| Formula | Symmetry | Case | Functional | Remark | Result |
|---|---|---|---|---|---|
| Al2 Ga1 N3 | Cm | Ga-site Mg (MgGa), 2a site (0.33, 0, 0.66), most favorable growth conditions for the defect | r2SCAN with HSE06 band edges | further charges may be stable | ΔEf(q = 0) with the Fermi energy at the VBM 2.01 eV; ΔEf(q = -1) with the Fermi energy at the VBM 2.95 eV |
| K1 O2 Sc1 | R-3m | O-site N (NO), growth conditions giving the lowest defect formation energy | r2SCAN with HSE06 band edges | - | ΔEf(q = +3) with the Fermi energy at the VBM -0.42 eV; ΔEf(q = +2) with the Fermi energy at the VBM 0.00 eV; ΔEf(q = +1) with the Fermi energy at the VBM 1.01 eV; ΔEf(q = 0) with the Fermi energy at the VBM 2.33 eV; ΔEf(q = -1) with the Fermi energy at the VBM 4.49 eV |
| Al1 Cl6 I1 | P21 | Al monovacancy (VAl), equilibrated with the crystal's decomposition phases | r2SCAN+rVV10 with HSE06 band edges | - | ΔEf(q = +1) with the Fermi energy at the VBM 0.05 eV; ΔEf(q = 0) with the Fermi energy at the VBM 0.64 eV; ΔEf(q = -1) with the Fermi energy at the VBM 1.93 eV; ΔEf(q = -2) with the Fermi energy at the VBM 4.56 eV; ΔEf(q = -3) with the Fermi energy at the VBM 8.06 eV |
| Te2O3F2 | P-1 | C on O's site, site 2i at 0.01 0.87 0.7, in the growth that favours it most | r2SCAN+rVV10 with HSE06 band edges | further charges may be stable | ΔEf(q = +4) with the Fermi energy at the VBM -3.56 eV; ΔEf(q = +3) with the Fermi energy at the VBM -2.01 eV; ΔEf(q = +2) with the Fermi energy at the VBM -0.39 eV; ΔEf(q = +1) with the Fermi energy at the VBM 2.30 eV; ΔEf(q = 0) with the Fermi energy at the VBM 5.36 eV; ΔEf(q = -1) with the Fermi energy at the VBM 7.84 eV |
| sodium tetrasulfide | I-42d | H in an interstitial position (H(i)), growth conditions giving the lowest defect formation energy | r2SCAN with HSE06 band edges | - | ΔEf(q = +1) with the Fermi energy at the VBM 0.02 eV; ΔEf(q = 0) with the Fermi energy at the VBM 1.09 eV; ΔEf(q = -1) with the Fermi energy at the VBM 2.44 eV |
| rhombohedral Ca3SiO5 | R3m | La on Ca's site, site 9b at 0.17 0.83 0.78, in the growth that favours it most | r2SCAN with HSE06 band edges | further charges may be stable; The perfect crystal gains by a distortion that a defect or a carrier set off in another calculation, so it is probably unstable at 0 K, and these numbers are for the undistorted form | ΔEf(q = +1) with the Fermi energy at the VBM -3.01 eV; ΔEf(q = -1) with the Fermi energy at the VBM 6.46 eV |
| HP3-silicon disulfide | - | native Si interstitial (Si(i)), growth conditions giving the lowest defect formation energy | r2SCAN with HSE06 band edges | - | ΔEf(q = -2) with the Fermi energy at the VBM 9.34 eV; ΔEf(q = -3) with the Fermi energy at the VBM 14.27 eV |
| Hg1 Te2 Zn1 | P-4m2 | Zn-on-Hg antisite defect (ZnHg), growth conditions giving the lowest defect formation energy | r2SCAN+rVV10 with HSE06 band edges | - | ΔEf(q = 0) with the Fermi energy at the VBM 0.00 eV |